{"formula": "ordered Zr0.5Ti0.5Co", "sg": "P4/mmm", "case": "ordered P4/mmm structure with 33% unlike-atom pairs", "xc": "PBEsol+DMFT", "remark": "doubtful: the result may owe much to the strain of another method's geometry", "largest local d moment surviving at long times in the paramagnet [μB]": 0.289, "quasiparticle mass renormalization": 1.389}
{"formula": "V3TaTi2C4", "sg": "P-3m1", "case": "external pressure of 12 GPa", "xc": "PBEsol+DMFT", "largest local d moment surviving at long times in the paramagnet [μB]": 0.486, "largest equal-time local magnetic moment of any d shell [μB]": 1.835, "quasiparticle mass renormalization": 1.434}
{"formula": "NbTiSe2Te2", "sg": "P3m1", "xc": "PBEsol+DMFT", "largest local d moment surviving at long times in the paramagnet [μB]": 0.210, "largest equal-time local magnetic moment of any d shell [μB]": 1.755, "quasiparticle mass renormalization": 1.152}
{"formula": "NiFe2Mn", "sg": "P4/mmm", "case": "+1.6% isotropic strain within the (001) plane", "xc": "PBEsol+DMFT", "largest local d moment surviving at long times in the paramagnet [μB]": 1.168, "largest equal-time local magnetic moment of any d shell [μB]": 2.214, "quasiparticle mass renormalization": 2.442}
{"formula": "Al4Nb2Lu", "sg": "I4/mmm", "case": "+2% isotropic strain within the (001) plane", "xc": "PBEsol+DMFT", "largest local d moment surviving at long times in the paramagnet [μB]": 0.081, "largest equal-time local magnetic moment of any d shell [μB]": 1.757, "quasiparticle mass renormalization": 1.069}
{"formula": "C16H28CuN2O2", "sg": "C2/c", "case": "(100) in-plane biaxial strain of -2.25%, no out-of-plane cell relaxation", "xc": "PBEsol+DMFT", "largest local d moment surviving at long times in the paramagnet [μB]": 0.812, "largest equal-time local magnetic moment of any d shell [μB]": 0.923}
{"formula": "VAg6In", "sg": "P4/mmm", "xc": "PBEsol+DMFT", "remark": "not the ground state", "largest local d moment surviving at long times in the paramagnet [μB]": 3.539, "largest equal-time local magnetic moment of any d shell [μB]": 3.668}
{"formula": "CrHf4C2N3", "sg": "I4mm", "case": "in the Ti4CrC2N3 lattice", "xc": "PBEsol+DMFT", "largest local d moment surviving at long times in the paramagnet [μB]": 0.923, "largest equal-time local magnetic moment of any d shell [μB]": 2.062, "quasiparticle mass renormalization": 1.789}
{"formula": "NiZr2As2", "sg": "P63/mmc", "xc": "PBEsol+DMFT", "largest local d moment surviving at long times in the paramagnet [μB]": 0.014, "largest equal-time local magnetic moment of any d shell [μB]": 0.953, "quasiparticle mass renormalization": 1.028}
{"formula": "Fe2NbB4", "sg": "Immm", "xc": "PBEsol+DMFT", "largest local d moment surviving at long times in the paramagnet [μB]": 0.753, "largest equal-time local magnetic moment of any d shell [μB]": 1.835, "quasiparticle mass renormalization": 2.095}
{"formula": "Al2CoPt2MnTi2", "sg": "C222", "case": "P-4m2 ordering", "xc": "PBEsol+DMFT", "largest local d moment surviving at long times in the paramagnet [μB]": 0.740, "largest equal-time local magnetic moment of any d shell [μB]": 1.811, "quasiparticle mass renormalization": 1.804}
{"formula": "Nb2NiLaO7Cl", "sg": "P4/mmm", "xc": "PBEsol+DMFT", "largest local d moment surviving at long times in the paramagnet [μB]": 1.887, "largest equal-time local magnetic moment of any d shell [μB]": 1.925}
{"formula": "ordered Ta0.75Nb0.25Al3", "sg": "Im-3m", "xc": "PBEsol+DMFT", "largest local d moment surviving at long times in the paramagnet [μB]": 0.181, "largest equal-time local magnetic moment of any d shell [μB]": 1.722, "quasiparticle mass renormalization": 1.024}
{"formula": "Al4Fe5Si", "sg": "P4/mmm", "xc": "PBEsol+DMFT", "largest local d moment surviving at long times in the paramagnet [μB]": 0.554, "largest equal-time local magnetic moment of any d shell [μB]": 1.713, "quasiparticle mass renormalization": 1.611}
{"formula": "TiZrSe2Te2", "sg": "P3m1", "case": "external pressure of 1.5 GPa", "xc": "PBEsol+DMFT", "largest local d moment surviving at long times in the paramagnet [μB]": 0.078, "largest equal-time local magnetic moment of any d shell [μB]": 1.502, "quasiparticle mass renormalization": 1.091}
{"formula": "Cr3WNb4N4", "sg": "Amm2", "case": "under uniaxial strain of -0.5% in the [100] direction", "xc": "PBEsol+DMFT", "largest local d moment surviving at long times in the paramagnet [μB]": 0.098, "largest equal-time local magnetic moment of any d shell [μB]": 1.941, "quasiparticle mass renormalization": 1.176}
{"formula": "FeTa4Hf", "sg": "C2/m", "xc": "PBEsol+DMFT", "largest local d moment surviving at long times in the paramagnet [μB]": 0.351, "largest equal-time local magnetic moment of any d shell [μB]": 1.818, "quasiparticle mass renormalization": 1.126}
{"formula": "VS2", "sg": "R-3m", "xc": "PBEsol+DMFT", "largest local d moment surviving at long times in the paramagnet [μB]": 0.346, "largest equal-time local magnetic moment of any d shell [μB]": 1.821, "quasiparticle mass renormalization": 1.359}
{"formula": "Cu2NiCo", "sg": "P-6m2", "xc": "PBEsol+DMFT", "largest local d moment surviving at long times in the paramagnet [μB]": 1.008, "largest equal-time local magnetic moment of any d shell [μB]": 1.646, "quasiparticle mass renormalization": 2.603}
{"formula": "Ni2Pt3CoSi3", "sg": "Imm2", "xc": "PBEsol+DMFT", "largest local d moment surviving at long times in the paramagnet [μB]": 0.208, "largest equal-time local magnetic moment of any d shell [μB]": 1.374, "quasiparticle mass renormalization": 1.226}
{"formula": "Cu4MnS5", "sg": "I-4", "xc": "PBEsol+DMFT", "largest local d moment surviving at long times in the paramagnet [μB]": 3.225, "largest equal-time local magnetic moment of any d shell [μB]": 3.536}
{"formula": "Fe2Al3Ga", "sg": "C2", "xc": "PBEsol+DMFT", "largest local d moment surviving at long times in the paramagnet [μB]": 0.060, "largest equal-time local magnetic moment of any d shell [μB]": 1.690}
{"formula": "AgNiB2F8", "sg": "P-3m1", "xc": "PBEsol+DMFT", "largest local d moment surviving at long times in the paramagnet [μB]": 0.994, "largest equal-time local magnetic moment of any d shell [μB]": 1.004}
{"formula": "ZrAl3-type Pd3Mn", "case": "-1% isotropic strain within the (100) plane", "xc": "PBEsol+DMFT", "largest local d moment surviving at long times in the paramagnet [μB]": 4.108, "largest equal-time local magnetic moment of any d shell [μB]": 4.186}
{"formula": "V2Si5C7", "sg": "R3m", "xc": "PBEsol+DMFT", "largest local d moment surviving at long times in the paramagnet [μB]": 0.312, "largest equal-time local magnetic moment of any d shell [μB]": 1.714, "quasiparticle mass renormalization": 1.231}
{"formula": "Ni6CoW", "sg": "Fmmm", "xc": "PBEsol+DMFT", "largest local d moment surviving at long times in the paramagnet [μB]": 0.581, "largest equal-time local magnetic moment of any d shell [μB]": 1.530, "quasiparticle mass renormalization": 1.747}
{"formula": "NiBa3O4", "sg": "R-3c", "case": "-0.5% isotropic strain within the (0001) plane", "xc": "PBEsol+DMFT", "largest local d moment surviving at long times in the paramagnet [μB]": 1.876, "largest equal-time local magnetic moment of any d shell [μB]": 1.922}
{"formula": "Fe2RuMo", "sg": "P4/mmm", "xc": "PBEsol+DMFT", "remark": "not the ground state", "largest local d moment surviving at long times in the paramagnet [μB]": 0.662, "largest equal-time local magnetic moment of any d shell [μB]": 1.930, "quasiparticle mass renormalization": 1.725}
{"formula": "Pd5Pt2Fe3", "sg": "P4/mmm", "case": "in the Fe3Pt2Ni5 lattice", "xc": "PBEsol+DMFT", "largest local d moment surviving at long times in the paramagnet [μB]": 2.381, "largest equal-time local magnetic moment of any d shell [μB]": 2.681}
{"formula": "FeZnRbCsH6", "sg": "P3m1", "xc": "PBEsol+DMFT", "largest local d moment surviving at long times in the paramagnet [μB]": 0.058, "largest equal-time local magnetic moment of any d shell [μB]": 1.302}
{"formula": "ZrMo3Se8", "sg": "R-3m", "xc": "PBEsol+DMFT", "largest local d moment surviving at long times in the paramagnet [μB]": 0.310, "largest equal-time local magnetic moment of any d shell [μB]": 1.836, "quasiparticle mass renormalization": 1.218}
{"formula": "VTe", "sg": "Cmcm", "case": "+1% biaxial strain in the (001) plane", "xc": "PBEsol+DMFT", "largest local d moment surviving at long times in the paramagnet [μB]": 2.581, "largest equal-time local magnetic moment of any d shell [μB]": 2.887}